Computed values

Calculations on the reaction Ru(chd)(CO)3 → Ru(chd)(CO)2* + CO (Ru(chd)(CO)3 = tricarbonyl(1,3-cyclohexadiene)ruthenium) at a full inhibitor layer of (dimethylamino)trimethylsilane (bound by SiMe3(NMe2) + H* → SiC3H9* + C2H7N; 0.7 per nm²) on amorphous SiO2 with a methylated surface, used as a model of SiOCH, having 2.8 Si-CH3 and 1.4 OH per square nanometer (1.45 nm² surface unit cell, gas-phase pressure of 10 Pa) with transition-state theory on r²SCAN+rVV10 (remark: not checked against measurements; a product has no bond to the surface, and might desorb; one patch of a glass that a learned potential made; the slab may have a lower form; with estimated vibrations) yield a log10(r_net / s⁻¹) per site at 150 °C, competing reactions neglected of -15.2, a log10(r_net / s⁻¹) per site at 250 °C, competing reactions neglected of -12.5 and a log10(r_net / s⁻¹) per site at 350 °C, competing reactions neglected of -10.7.

Calculations on the reaction SiMe3Cl → SiMe3* + Cl* (SiMe3Cl = chlorotrimethylsilane) on non-crystalline Al2O3 with 7.2 surface OH groups per square nanometer (1.11 nm² surface unit cell, gas-phase pressure of 10 Pa) with transition-state theory on ωB97M-V//r²SCAN+rVV10 (remark: r2SCAN+rVV10 missed its lab check on sticking probabilities; one patch of a glass that a learned potential made; the product can fall back, so it assumes a further step that takes 1 s; the slab has a lower form; with estimated vibrations) yield a log10(r_net / s⁻¹) per site at 150 °C, competing reactions neglected of -9.2, a log10(r_net / s⁻¹) per site at 250 °C, competing reactions neglected of -10.2, a log10(r_net / s⁻¹) per site at 350 °C, competing reactions neglected of -10.9 and a log10(r_net / s⁻¹) per site at 450 °C, competing reactions neglected of -11.4.

Calculations on the reaction CF3C2H4SH → C3H4F3S* + H* (by S-H scission, opening one of the surface's Si-N bonds) on a-Si3N4 surface bearing 4.3 NH2 groups and 4.3 NH groups per nm² (1.16 nm² surface unit cell, gas-phase pressure of 10 Pa) with transition-state theory on HSE06-D3(BJ)//r²SCAN+rVV10 (remark: r2SCAN+rVV10 missed its lab check on sticking probabilities; its edge-sharing tetrahedra may be unusually reactive; one patch of a glass that a learned potential made; the product can fall back, so it assumes a further step that takes 1 s; the slab has a lower form; with estimated vibrations) yield a log10(r_net / s⁻¹) per site at 150 °C, competing reactions neglected of -8.8, a log10(r_net / s⁻¹) per site at 250 °C, competing reactions neglected of -10.0, a log10(r_net / s⁻¹) per site at 350 °C, competing reactions neglected of -10.8 and a log10(r_net / s⁻¹) per site at 450 °C, competing reactions neglected of -11.3.

Calculations on the reaction Hf(NMe2)4 → C8H23HfN4* + H* (by C-H scission; Hf(NMe2)4 = tetrakis(dimethylamido)hafnium) at a full inhibitor layer of C6H6 (bound by C6H6 → C6H6*; 2.5 per nm²), less one molecule per cell, on Ru(0001) (clean surface) (1.57 nm² surface unit cell, gas-phase pressure of 10 Pa) with transition-state theory on r²SCAN+rVV10 (remark: not checked against measurements; an unconfirmed saddle; assumes that the H is carried off; no path to this product was searched; the inhibitors move aside, over an unknown barrier; with estimated vibrations) yield a log10(r_net / s⁻¹) per site at 150 °C, competing reactions neglected of -0.9, a log10(r_net / s⁻¹) per site at 250 °C, competing reactions neglected of -2.0 and a log10(r_net / s⁻¹) per site at 350 °C, competing reactions neglected of -2.7.

With transition-state theory on rev-vdW-DF2//r²SCAN+rVV10, we obtain for the reaction O-[C3H9Si]* + MoCl5 → O-MoCl4* + [C3H9Si]Cl at a full inhibitor layer of (dimethylamino)trimethylsilane (bound by SiMe3(NMe2) + H* → SiC3H9* + C2H7N; 2.5 per nm²), less one molecule per cell, on non-crystalline HfO2 with 6.7 surface OH groups per square nanometer (1.19 nm² surface unit cell, gas-phase pressure of 10 Pa) (remark: not checked against measurements; one patch of a glass that a learned potential made; other bonds change too; with estimated vibrations) a log10(r_net / s⁻¹) per site at 250 °C, competing reactions neglected of -8.2, a log10(r_net / s⁻¹) per site at 400 °C, competing reactions neglected of -5.3 and a log10(r_net / s⁻¹) per site at 550 °C, competing reactions neglected of -4.7.

With transition-state theory on optB88-vdW//r²SCAN+rVV10, we obtain for the reaction Ru(tmm)(CO)3 → C7H5O3Ru* + H* (by C-H scission; Ru(tmm)(CO)3 = tricarbonyl(trimethylenemethane)ruthenium) at a full inhibitor layer of butanethiol (bound by BuSH → C4H9* + S* + ½ H2; 2.7 per nm²), less one molecule per cell, on W(110) (clean surface) (1.48 nm² surface unit cell, gas-phase pressure of 10 Pa) (remark: not checked against measurements; a lower path may exist; from a constrained structure, not a true saddle; no path to this product was searched; other bonds change too; the inhibitors move aside, over an unknown barrier; the top may be a constrained point on the way into the layer; with estimated vibrations) a log10(r_net / s⁻¹) per site at 150 °C, competing reactions neglected of -14.4, a log10(r_net / s⁻¹) per site at 250 °C, competing reactions neglected of -9.1 and a log10(r_net / s⁻¹) per site at 350 °C, competing reactions neglected of -5.5.